Calculated properties

Ba2LaTaO6 [R-3], Cs substituting for Ba, 25% Cs; r2SCAN meta-GGA; a-axis length 6.183 angstrom; cell length c 14.95 angstrom; doped-site bond distance d_avg, averaged over the 3 nearest neighbours 3.007 angstrom; lattice volume change on a per-atom basis 1.845 %
Zr2ZnGa3 [R-3m], Hf substituting for Zr, 1 in 8; r2SCAN meta-GGA; a-axis length 5.254 angstrom; cell length c 12.63 angstrom; doped-site bond distance d_avg, averaged over the 16 nearest neighbours 3.091 angstrom; lattice volume change on a per-atom basis -0.303 %
Ta4TiC5 [Immm]; r2SCAN meta-GGA; a-axis length 3.149 angstrom; b lattice parameter 4.433 angstrom; cell length c 15.72 angstrom; ρ_calc 12.59 g/cm^3; average nearest-neighbor distance 2.210 angstrom; shortest nearest-neighbor distance 2.204 angstrom
Co2Ni3Al5 [C2/m]; r2SCAN meta-GGA; a-axis length 12.19 angstrom; b lattice parameter 4.005 angstrom; cell length c 4.942 angstrom; ρ_calc 6.157 g/cm^3; average nearest-neighbor distance 2.438 angstrom; conventional unit cell angle β 106.6 °
La2Ag3CuAl4 [P-4m2]; r2SCAN meta-GGA; a-axis length 4.415 angstrom; cell length c 10.66 angstrom
InGaZnO4 [R3m], Si substituting for O (next to 3 Ga), 1 in 28; r2SCAN meta-GGA; a-axis length 3.325 angstrom; cell length c 26.48 angstrom; doped-site bond distance d_avg, averaged over the 3 nearest neighbours 2.064 angstrom; lattice volume change on a per-atom basis 3.293 %
CdHg2ZnTe4 [P-4m2], Sb incorporated on the Cd sublattice (Sb_Cd), 1-in-4 replacement; r2SCAN meta-GGA; a-axis length 4.565 angstrom; cell length c 13.18 angstrom; doped-site bond distance d_avg, averaged over the 4 nearest neighbours 2.996 angstrom; lattice volume change on a per-atom basis 2.217 %
BaPd2P [I41/amd], Au incorporated on the Pd sublattice (Au_Pd), 1-in-16 replacement; r2SCAN meta-GGA; a-axis length 5.179 angstrom; cell length c 15.51 angstrom; doped-site bond distance d_avg, averaged over the 4 nearest neighbours 2.496 angstrom; lattice volume change on a per-atom basis 0.608 %
ordered PtS0.75Te1.25 [P3m1], I incorporated on the Te sublattice (I_Te) (site 2 of 5), 1-in-20 replacement; r2SCAN+D3(BJ); a-axis length 3.866 angstrom; doped-site bond distance d_avg, averaged over the 3 nearest neighbours 2.813 angstrom; lattice volume change on a per-atom basis 2.089 %
SrBeAsH [P3m1]; HSE06 hybrid DFT; a-axis length 3.989 angstrom; cell length c 4.711 angstrom; ρ_calc 4.413 g/cm^3; average nearest-neighbor distance 1.912 angstrom; shortest nearest-neighbor distance 1.462 angstrom
Mo3S4Te2 [Cm]; r2SCAN+rVV10; a-axis length 13.25 angstrom; b lattice parameter 3.295 angstrom; cell length c 10.10 angstrom; ρ_calc 6.052 g/cm^3; average nearest-neighbor distance 2.472 angstrom; conventional unit cell angle β 123.3 °
In2Ga4AsSb5 [P3m1], Se incorporated on the Sb sublattice (Se_Sb) (site 3 of 5), 1-in-15 replacement; r2SCAN meta-GGA; a-axis length 4.372 angstrom; cell length c 21.56 angstrom; doped-site bond distance d_avg, averaged over the 4 nearest neighbours 2.700 angstrom; lattice volume change on a per-atom basis -0.438 %
Ba2PtSi [R3m]; r2SCAN meta-GGA; a-axis length 4.364 angstrom; cell length c 27.13 angstrom
CsLiHgTe2 [I-4m2]; r2SCAN meta-GGA; a-axis length 4.664 angstrom; cell length c 15.79 angstrom
HfTi3Pd4In2Sb2 [C2]; HSE06 hybrid DFT; a-axis length 8.745 angstrom; b lattice parameter 12.44 angstrom; cell length c 6.181 angstrom; ρ_calc 8.517 g/cm^3; average nearest-neighbor distance 2.663 angstrom; Hf–neighbour distance averaged over the 10 closest atoms 2.947 angstrom
Sr2Ni2Sb2N [P-1]; r2SCAN meta-GGA; a-axis length 4.131 angstrom; b lattice parameter 6.606 angstrom; cell length c 6.493 angstrom; ρ_calc 5.997 g/cm^3; average nearest-neighbor distance 2.259 angstrom; Sb–neighbour distance averaged over the 3 closest atoms 2.548 angstrom